DFT results

Calculations on Rb3LuCl6 (space group No. 14) with r2SCAN+rVV10 yield a total magnetic moment per atom of 0.00 Bohr magnetons per atom.

Calculations on SrAu2Ge2 (space group No. 139) with DFT (r2SCAN) yield a total magnetic moment per atom of 0.00 Bohr magnetons per atom.

Calculations on Ba3SnS5 (space group No. 140) with HSEsol yield a total magnetic moment per atom of 0.00 Bohr magnetons per atom.

With DFT (PBE), we obtain for Mg3Pd (space group Fm-3m) a total magnetic moment per atom of 0.00 Bohr magnetons per atom.

Calculations on LaCeAsTe (space group No. 11) with DFT (PBE) yield a total magnetic moment per atom of 0.26 Bohr magnetons per atom.

Calculations on NaNb3O8 (space group No. 15) with DFT (PBEsol) yield a total magnetic moment per atom of 0.00 Bohr magnetons per atom.

With DFT (PBEsol), we obtain for BaCuSb (space group No. 194) a total magnetic moment per atom of 0.00 Bohr magnetons per atom.

With DFT (PBE), we obtain for KRuO3 (space group No. 148) a total magnetic moment per atom of 0.00 Bohr magnetons per atom.